First-principles data

gold silver fluoride (AuAgF6) in R-3
functional: DFT-PBEsol
formation energy from the elements: -1.05 eV atom⁻¹

LiMnSb in P4/nmm
functional: AM05
remark: not the ground state
formation energy from the elements: 0.00 eV atom⁻¹

HfZr4TaN6 in P3m1
functional: r2SCAN+SOC
formation energy from the elements: -1.77 eV atom⁻¹

Ta2ZrCN2 in P3m1
functional: DFT-HSE06
formation energy from the elements: -1.10 eV atom⁻¹

ScIr2RhB2 in Cmmm
functional: DFT-HSE06
formation energy from the elements: -0.82 eV atom⁻¹

Al3BSb4 in Amm2
functional: DFT-PBEsol
formation energy from the elements: 0.13 eV atom⁻¹

tantalum carbide (Ta6C5) in C2/m
functional: optB86b-vdW
remark: doubtful: it includes the strain energy of another functional's geometry
formation energy from the elements: -0.71 eV atom⁻¹

BaZnAl3 in I4mm
functional: PET-OMat-S (machine-learned potential)
formation energy from the elements: -0.26 eV atom⁻¹

In5P2As3 in I-4m2
functional: DFT-r2SCAN
formation energy from the elements: -0.38 eV atom⁻¹

scandium magnesium oxide (Sc3MgO) in Pm-3m
functional: DFT-HSE06
formation energy from the elements: -1.26 eV atom⁻¹

titanium molybdenum aluminum carbide (TiMo5Al2C4) in P3m1
functional: optB88-vdW
remark: doubtful: it includes the strain energy of another functional's geometry
formation energy from the elements: -0.23 eV atom⁻¹

ordered SrRu2Si1.5Ge0.5 in Amm2
functional: vdW-DF2
formation energy from the elements: -0.57 eV atom⁻¹

ScAgSSe in R-3m
functional: DFT-r2SCAN
formation energy from the elements: -1.27 eV atom⁻¹

CoMoN2 in P63/mmc
functional: DFT-r2SCAN
remark: doubtful
formation energy from the elements: -0.26 eV atom⁻¹

lead zinc sulfide (PbZnS2) in Pmn21
functional: SevenNet-l3i5 (machine-learned potential)
formation energy from the elements: -0.61 eV atom⁻¹

TaSnSSe3 in P3m1
functional: DFT (LDA)
remark: doubtful: it includes the strain energy of another functional's geometry
formation energy from the elements: -0.48 eV atom⁻¹